{"formula": "As₂NiTi₆", "case": "film with its surfaces parallel to the (101̄0) planes, about 12 Å thick (on the ordered crystal's own axes)", "xc": "PBEsol", "lattice constant a [Å]": 3.317, "lattice constant b [Å]": 6.892, "mean distance to the nearest neighbour [Å]": 2.512, "height between the outermost atoms [Å]": 10.35}
{"formula": "Zr3TiS8", "case": "sheet", "xc": "r²SCAN", "electron affinity [eV]": 5.6}
{"formula": "(110)-oriented CsCl-type CaPd surface", "case": "14.7 Å film", "xc": "PBEsol", "work function [eV]": 3.1}
{"formula": "K4CuAgSb2", "sg": "C2/m", "xc": "SOGGA", "hole mass (harmonic mean over directions) [m_e]": 1.343, "shear modulus (Hill average) [GPa]": 9.61, "Young's modulus (Hill average) [GPa]": 24.82, "highest zone-centre vibration of the computed cell [cm⁻¹]": 235.3, "energy of mixing from K2AgSb and K2CuSb in the Cmcm structure [meV/atom]": 0.927, "Poisson's ratio (Hill average)": 0.292}
{"formula": "AsTe₂", "case": "film with its surfaces parallel to the (0001) planes, about 11 Å thick", "xc": "HSE06", "computed band gap [eV]": 0.0}
{"formula": "MgIr2Zn6", "sg": "R-3m", "xc": "HSE06", "density of states within about 0.2 eV of the Fermi level [states/eV per atom]": 0.201}
{"formula": "HfZrTi2Se8", "sg": "C2/m", "case": "sheet, 2 layers", "xc": "HSE06+D3(BJ)", "remark": "doubtful: this k-mesh is coarse for a metal", "electron affinity [eV]": 5.2}
{"formula": "Cr₂Ga₄Sc", "sg": "I4/mmm", "xc": "HSE06", "density of states within about 0.2 eV of the Fermi level [states/eV per atom]": 0.296, "spin polarisation near the Fermi level [%]": -20.40, "largest spin moment on one atom [μB]": 3.382}